## LaRu (P63/mmc), (11-20) slab, film 9.7 angstroms in thickness
HISS results
work function: 2.76 eV

## Hf3SiN, (110) slab, roughly 10 angstroms thick, using the ordered phase's crystallographic axes
vdW-DF2 results
work function: 4.08 eV

## Ni2CuAl4 (R3m), (11-20) surface, 6.9 Å film
LDA results
work function: 4.44 eV

## Ti3Ir2Zn3 (P-62m), (10-10) slab, film 12.0 angstroms in thickness
r2SCAN+SOC results
work function: 4.09 eV

## CoCuSn2 (P-3m1), (10-10) surface, 10.3 Å film
GGA-PBEsol results
work function: 4.31 eV

## Zr2Pd3NiAl2 (P3m1), (11-20) surface, 6.3 Å film
HISS results
work function: 4.29 eV

## UPtSn (P-62m), (10-10) slab, film 12.6 angstroms in thickness
GGA-PBEsol results
work function: 3.40 eV

## Ti6RhCu (I4/mmm), (100) slab, film 4.3 angstroms in thickness
HISS results
work function: 4.07 eV